DFT results

formula  space group  system  theory  remark  result
RbGeBr<sub>2</sub>I  P2<sub>1</sub>/m  neutral iodine antisite on the germanium site (I<sub>Ge</sub>), periodic cell with 30 atoms  DFT (LDA)  -  net spin moment of the cell 0.996 μB; largest spin moment on one atom 0.187 μB
Hf<sub>4</sub>SnS<sub>3</sub>Se<sub>7</sub>  P3m1  indium at the hafnium position (In<sub>Hf</sub>) (site 2 of 4), 1 in every 12 substituted  r2SCAN+rVV10  doubtful  net spin moment of the cell 0.242 μB; largest spin moment on one atom 0.049 μB
In<sub>2</sub>GaAl<sub>3</sub>N<sub>6</sub>  Pm  silicon at the nitrogen position (Si<sub>N</sub>) (site 2 of 6), 16.7% Si doping  WC  doubtful  net spin moment of the cell 0.169 μB; largest spin moment on one atom 0.043 μB
cobalt phosphosulfide  Pmn2<sub>1</sub>  neutral cobalt antisite on the sulfur site (Co<sub>S</sub>), periodic cell with 24 atoms  DFT-PBEsol  -  net spin moment of the cell 1 μB; largest spin moment on one atom 0.881 μB
MgTa2O6  P42/mnm  Ru substituting for Ta, 1 in 8  DFT-PBEsol  -  net spin moment of the cell 3 μB; largest spin moment on one atom 1.608 μB
SrWO4  C2/c  Pt substituting for W, 1 in 4  DFT-r2SCAN  -  net spin moment of the cell 2 μB; largest spin moment on one atom 0.576 μB
Fe<sub>3</sub>Sn  P6<sub>3</sub>/mmc  silicon at the tin position (Si<sub>Sn</sub>), 1 in every 6 substituted  HSE12s  doubtful: the cells may differ in a second way, such as a distortion that only some of them made, so their differences needn't come from the stated change  net spin moment of the cell 57.5 μB; largest spin moment on one atom 3.496 μB
CaWO4  I41/a  Y substituting for Ca, 25% Y  DFT-HSE06  -  net spin moment of the cell 1 μB